Task: estimate the r²SCAN result for Cu₂MgO₃ (space group Pmmn, No. 59).
Answer: density of states within about 0.4 eV of the Fermi level 0.344 states/eV per atom